Relaxed structures from a DFT study of these cases:
- interstitial F in PtAl2 (Fm-3m)
- a neutral Al vacancy in PtAl2 (Fm-3m)
- F trapped at a vacancy of Al in PtAl2 (Fm-3m)
- a neutral Pt vacancy in PtAl2 (Fm-3m)
- F trapped at a vacancy of Pt in PtAl2 (Fm-3m)
- F migration by the interstitial mechanism in PtAl2 (Fm-3m)

They can include metastable forms, forms that only their symmetry keeps from distorting, and reference structures, such as a clean host or a free molecule. Many lattices were held, and may come from another functional. Learned potentials proposed many of the starting structures, and made any amorphous part.

A supercell (64 Al, 1 F and 32 Pt atoms), relaxed in r2SCAN:
97
Lattice="0 -11.8049 0 -11.8049 0 0 0 0 -11.8049" pbc="T T T"
Pt -8.849 -8.872 -11.795
Pt -11.767 -5.882 -11.759
Pt -5.923 -5.9 -11.786
Pt -8.866 -2.964 -11.769
Al -10.47 -7.496 -10.47
Al -7.207 -4.26 -10.482
Al -10.374 -10.401 -10.378
Al -7.333 -10.385 -10.375
Al -7.277 -7.424 -10.425
Al -10.444 -4.288 -10.368
Al -1.524 -1.442 -10.367
Al -4.418 -10.319 -10.338
Al -1.492 -10.316 -10.331
Al -4.412 -7.379 -10.315
Al -1.491 -7.374 -10.313
Al -4.383 -4.432 -10.316
Al -1.493 -4.421 -10.31
Al -4.427 -1.481 -10.33
Al -10.329 -1.448 -10.313
Al -7.4 -1.442 -10.315
Pt -2.966 -11.79 -8.854
Pt -8.853 -11.746 -8.854
Pt -11.797 -8.886 -8.854
Pt -5.911 -8.873 -8.854
Pt -8.858 -8.663 -8.854
Pt -2.953 -5.915 -8.854
F -9.639 -5.06 -8.855
Pt -5.907 -2.946 -8.854
Pt -0.076 -2.857 -8.854
Al -4.418 -10.319 -7.37
Al -1.491 -10.316 -7.377
Al -4.412 -7.379 -7.393
Al -1.491 -7.374 -7.395
Al -4.382 -4.433 -7.392
Al -1.493 -4.421 -7.399
Al -4.426 -1.481 -7.378
Al -10.329 -1.448 -7.395
Al -7.4 -1.442 -7.393
Al -10.373 -10.401 -7.33
Al -7.333 -10.385 -7.333
Al -7.277 -7.424 -7.283
Al -10.444 -4.288 -7.341
Al -1.523 -1.443 -7.342
Al -10.469 -7.496 -7.238
Al -7.207 -4.26 -7.226
Pt -8.849 -8.872 -5.912
Pt -2.951 -8.841 -5.895
Pt -11.767 -5.882 -5.949
Pt -5.923 -5.9 -5.922
Pt -8.866 -2.964 -5.939
Pt -2.951 -2.954 -5.881
Pt -5.887 -0.012 -5.875
Pt -0.024 -0.009 -5.864
Al -10.322 -10.319 -4.41
Al -7.383 -10.324 -4.411
Al -4.417 -10.315 -4.42
Al -1.487 -10.31 -4.415
Al -10.32 -7.372 -4.409
Al -7.393 -7.381 -4.411
Al -4.428 -7.365 -4.427
Al -1.46 -7.354 -4.437
Al -10.311 -4.438 -4.415
Al -7.403 -4.429 -4.396
Al -4.439 -4.445 -4.432
Al -1.46 -4.447 -4.439
Al -10.318 -1.489 -4.421
Al -7.395 -1.495 -4.425
Al -4.423 -1.485 -4.417
Al -1.484 -1.486 -4.406
Pt -8.853 -11.804 -2.951
Pt -2.954 -11.803 -2.952
Pt -5.895 -8.851 -2.952
Pt -0.006 -8.847 -2.951
Pt -8.855 -5.915 -2.951
Pt -2.95 -5.9 -2.952
Pt -5.894 -2.953 -2.951
Pt -0.003 -2.961 -2.952
Al -10.322 -10.319 -1.493
Al -7.383 -10.324 -1.492
Al -4.418 -10.316 -1.483
Al -1.487 -10.311 -1.489
Al -10.32 -7.372 -1.494
Al -7.393 -7.382 -1.492
Al -4.428 -7.365 -1.477
Al -1.46 -7.354 -1.466
Al -10.311 -4.437 -1.489
Al -7.403 -4.428 -1.507
Al -4.438 -4.445 -1.471
Al -1.46 -4.447 -1.465
Al -10.318 -1.489 -1.482
Al -7.396 -1.495 -1.478
Al -4.423 -1.485 -1.486
Al -1.484 -1.487 -1.497
Pt -2.951 -8.841 -0.008
Pt -2.951 -2.954 -0.022
Pt -5.888 -0.013 -0.028
Pt -0.024 -0.009 -0.039
